Calculated properties

compound  system  theory  remark  result
a-InGaZnO$_4$ (cooling rate 3 K/ps)  Zn atom (neighbours O at 1.99, 2.00 and 2.13 Å; H at 1.65 Å; nearest metal Zn at 2.64 Å; 1.65 Å from the defect) at an O vacancy holding one H (charge -1; as H on metal; the missing O was bonded to 2 Ga and 2 Zn; nearest metals Ga at 1.6 Å, Zn at 1.7 Å, Zn at 2.0 Å, Ga at 2.5 Å and Zn at 3.4 Å)  r2SCAN  not checked against measurements; a learned potential made the glass; it may ionize in a larger cell; metals trap two of the electrons, and in HSE06 such forms are almost never as stable as charge +1; without the cell's charged background, about 0.2 eV higher per unit of positive charge; with the core hole its sign may differ  initial-state Zn 1s binding-energy shift (relative to its element's mean in the defect-free film) 0.32 eV; initial-state Zn 1s binding-energy shift (relative to the same atom without the defect) 0.39 eV
surface-fluorinated monoclinic HfO$_2$($\bar{1}$11) (F areal density 18.3 nm⁻²)  one impact of a neutral 25 eV Ar atom, incident at 55° from the normal, on a line that passes 1.61 Å from F 1.2 Å above the top and 1.79 Å from F 0.3 Å above the top, slab at 0 K, at the moment of the greatest force on the projectile  r2SCAN+rVV10 on r2SCAN geometries  not checked against measurements; one trajectory, not a mean  potential energy (relative to the slab at rest and the projectile far away) 9.13 eV
O diffusion along the coincidence interface of Ir(111) with O-terminated α-quartz SiO2(0001)  13:4 coincidence cell, rotation angle 13.9°, SiO$_2$ strained by -0.4% and -0.4%  RPBE  the same calculation in r2SCAN missed its lab check; an idealized interface; metastable, as the host can rebuild around the defect  segregation energy from its most stable site in bulk Ir (negative if bound) -2.82 eV
amorphous 2:1:2 indium-gallium-zinc oxide  O atom (bonded to 3 In and 1 Zn; 3.26 Å from the defect) at an O vacancy (charge +2; the missing O was bonded to 2 In, 1 Ga and 1 Zn; nearest metals Zn at 2.0 Å, Ga at 2.5 Å, In at 2.6 Å, In at 2.7 Å and Ga at 2.8 Å)  r2SCAN  not checked against measurements; a learned potential made the glass; without the cell's charged background, about 0.2 eV higher per unit of positive charge; with the core hole its sign may differ  initial-state O 1s binding-energy shift (relative to its element's mean in the defect-free film) 0.72 eV; initial-state O 1s binding-energy shift (relative to the same atom without the defect) 0.25 eV
dissociation of adsorbed Al(CH$_3$CH(CH$_2$)CH$_3$)2Cl into adsorbed Al(CH$_3$CH(CH$_2$)CH$_3$)Cl and CH$_3$CH(CH$_2$)CH$_3$ on Al/Ru-terminated RuAl(110)  -  rev-vdW-DF2  this method missed its lab check  activation barrier from the adsorbed reactant 0.22 eV; energy of the transition state relative to the gas-phase reactant -2.39 eV
slab model of the orthorhombic Pca21 ZrO$_2$ (001) surface (free-standing, 6 cation layers)  P along [001], 1×2 supercell, 2 each of OH⁻ on the (+) polar surface and H⁺ on the (−) polar surface, Zr-site doping with 2 Sm plus 1 O vacancy per 53 Å² supercell, Sm in cation layer 1 counted from the (+) surface  r2SCAN on r2SCAN+rVV10 geometries  the same calculation in r2SCAN+rVV10 missed its lab check; includes a lasting rearrangement of the host; the doped film is only metastable with the dopants in the middle; includes a rearrangement of a face with the dopants in the middle  segregation energy from the film's middle (negative if favorable) -0.377 eV per Sm
GaN  Ir substitutional on Ga, charge 0, spin 1, about Cs symmetry, nucleus: Ga with 4 N at 1.94 to 1.97 Å, 3.26 Å from the atom with the most spin  HSE06  the isotropic part lacks core polarization  isotropic ⁶⁹Ga hyperfine coupling a 17.3 MHz; axial ⁶⁹Ga hyperfine coupling b (A∥ = a + 2b) 1.08 MHz
an O vacancy with added Cl near the interface of amorphous HfO2 on amorphous SiO2  5.5 Å into the amorphous HfO2 from interface 1  HSE06  one site in one model; a metastable level; the glass itself may hold the carrier; this method missed its lab check  transition level above valence band of amorphous HfO2 (+2/+1) 0.49 eV
the gas-phase protolysis MoOF4 + (CH3)3CNH2 → MoO((CH3)3CNH)F3 + HF  -  transition-state theory with Eckart tunneling on ωB97M-V//ωB97X-D3(BJ)  this method missed its lab check on rates  log10 of the rate constant in cm³ molecule⁻¹ s⁻¹ (100 °C, high-pressure limit) -18.5; log10 of the rate constant in cm³ molecule⁻¹ s⁻¹ (200 °C, high-pressure limit) -17.8; log10 of the rate constant in cm³ molecule⁻¹ s⁻¹ (300 °C, high-pressure limit) -17.3; log10 of the rate constant in cm³ molecule⁻¹ s⁻¹ (400 °C, high-pressure limit) -16.9
the aqueous cleavage of the Ge-O bond of GeH2(SiH3)-OH (a cluster model of SiGe) by water  3 further explicit waters, in pure water, associative path  ωB97M-V/C-PCM//B3LYP-D4  this method missed its lab check; the change with temperature is unreliable  log10 of the Eyring rate per bond in s⁻¹ (80 °C, in pure water) -4.3; log10 of the Eyring rate per bond in s⁻¹ (160 °C, in pure water) -2.6
borophosphosilicate glass with three B and two P to 14 Si (modelled as Si28B6P4O75)  reaction Si-O + HCl → Si-Cl + H-O of one molecule with one Si-O bond, at one 1.61 Å bond picked for a low transition state, with the attacked Si bonded to 4 O, and the leaving O to 2 Si at an angle of 140° to the bond  PBE0-D3(BJ) on r2SCAN+rVV10 geometries  barely checked against measurements; the glass is a bond-switching model; probably about 0.2 eV too low, to judge by coupled cluster on molecules; the highest of 2 saddles; the attacked bond doesn't fully break  transition-state energy (relative to the free gas and the empty glass) 1.06 eV; activation barrier (from the molecule's lowest state beside the bond) 0.98 eV
hydroxylated α-phase Al$_2$O$_3$(0001) at 15.3 bridging OH per nm²  reaction O-SiH(NMe2)2* + H2O → O-SiH(NMe2)(OH)* + HNMe2 (co-reactant's ligand exchange; following O-H* + SiH(NMe2)3 → O-SiH(NMe2)2* + HNMe2; the grafted Si is bonded to one O of the surface), lateral cell size 1.37 nm²  HSE06-D3(BJ)//r2SCAN+rVV10  -  lowest unoccupied level of the slab (after the step, with any gaseous product gone, relative to vacuum) -0.83 eV
Rh(100) + 10.5 Br/nm² (adsorbed on the bare surface)  removal of one surface atom as RhBr3(g), A = 1.15 nm² per surface cell  r2SCAN+rVV10  not checked against measurements; a rebuilt layer, which a real surface needn't reach; an upper bound; r2SCAN+rVV10's magnetism here may be an artefact  removal energy (at the easiest site found, with any ligands taken from the surface) 3.08 eV
adlayer of NiCp on Al-terminated Ni2Al3(10-11)  lateral cell area: 1.93 nm²  optB88-vdW//rev-vdW-DF2  not checked against measurements; lies above a mixture of thinner and denser layers in rev-vdW-DF2  mean formation energy per adsorbate (4.1 per nm², against Ni(s), CH4(g) and H2(g)) 4.36 eV
polar orthorhombic (Pca21) Hf$_{0.75}$Zr$_{0.25}$O$_2$ with Ti on 3.12% of the cation sites  stress-free, one Hf$_{23}$Zr$_8$TiO$_{64}$ SQS, homogeneous ferroelectric reversal, oxygen shifting across the cation planes via the Pbcm phase  HSE06 on r2SCAN+rVV10 geometries  -  calculated band gap (at the transition state) 4.77 eV
polar Pca2₁ phase of Hf$_{0.5}$Zr$_{0.5}$O$_2$ with 12.5 cat.% La and 6.25 cat.% Mo  stress-free, one Hf$_{13}$Zr$_{13}$La$_4$Mo$_2$O$_{64}$ SQS, monodomain, 1 = long axis, 3 = polarization direction with fluorite as the nonpolar reference  r2SCAN+rVV10  not checked against measurements; uncertain, as one strain is very soft  piezoelectric constant d33 -4.3 pm/V; piezoelectric constant d31 -7.0 pm/V; piezoelectric constant d32 0.2 pm/V; piezoelectric constant d15 -3.1 pm/V; piezoelectric constant d24 10.6 pm/V